Calculated properties

According to r2SCAN+rVV10, HfC(100) on an AgI(100) substrate has a shortest nearest-neighbor distance across the interface of 2.19 Å and an interfacial dipole of -0.772 eV.
According to r2SCAN+rVV10, Fm-3m TiN(100) on I41/amd ZrSiO4(110) has a shortest nearest-neighbor distance across the interface of 2.14 Å and an interfacial dipole of -1.16 eV.
At the r2SCAN+rVV10 level, FeNi(001) on a CsPbF3(100) substrate shows a shortest nearest-neighbor distance across the interface of 2.11 Å and an interfacial dipole of 1.46 eV.
According to r2SCAN+rVV10, CuSe2(101) on a ZnCl2(010) substrate has a shortest nearest-neighbor distance across the interface of 2.47 Å and an interfacial dipole of -1.00 eV.
At the r2SCAN+rVV10 level, P63/mcm Hf5Si3(0001) on I4/mcm TlInSe2(100) shows a shortest nearest-neighbor distance across the interface of 2.60 Å and an interfacial dipole of -1.72 eV.
According to r2SCAN+rVV10, Al(100) on an Y2GeO5(110) substrate has a shortest nearest-neighbor distance across the interface of 1.78 Å and an interfacial dipole of 0.679 eV.
At the r2SCAN+rVV10 level, CaBr2(100) on a BAs(100) substrate shows a shortest nearest-neighbor distance across the interface of 2.09 Å.
According to r2SCAN+rVV10, Ta(110) on a trigonal Si3N4(10-10) substrate has a shortest nearest-neighbor distance across the interface of 2.14 Å and an interfacial dipole of -0.718 eV.
According to r2SCAN+rVV10, monoclinic MoO2(010) on a Te4O9(0001) substrate has a shortest nearest-neighbor distance across the interface of 2.79 Å and an interfacial dipole of 0.970 eV.
At the r2SCAN+rVV10 level, Pt2B(0001) on a ZnSe(111)A substrate shows a shortest nearest-neighbor distance across the interface of 2.36 Å and an interfacial dipole of -0.234 eV.
At the r2SCAN+rVV10 level, NbTe4(100) on a ZnSnAs2(110) substrate shows a shortest nearest-neighbor distance across the interface of 2.63 Å and an interfacial dipole of -0.271 eV.
According to r2SCAN+rVV10, NdHg(110) on an In4Sn3O12(001) substrate, lattice match 2 has a shortest nearest-neighbor distance across the interface of 2.24 Å and an interfacial dipole of -1.22 eV.
At the r2SCAN+rVV10 level, TiTe2(0001) on an AgInO2(01-12) substrate shows a shortest nearest-neighbor distance across the interface of 3.04 Å and an interfacial dipole of -0.286 eV.
At the r2SCAN+rVV10 level, Au(100) on an Ag2O(100) substrate shows a shortest nearest-neighbor distance across the interface of 2.17 Å.
According to r2SCAN+rVV10, P63/mmc Co(10-10) on Pnma Sb2Se3(101) has a shortest nearest-neighbor distance across the interface of 2.38 Å and an interfacial dipole of -0.498 eV.
According to r2SCAN+rVV10, ZrSi2(021) on an Y2SiO5(11-1) substrate, lattice match 2 has a shortest nearest-neighbor distance across the interface of 1.75 Å and an interfacial dipole of 1.97 eV.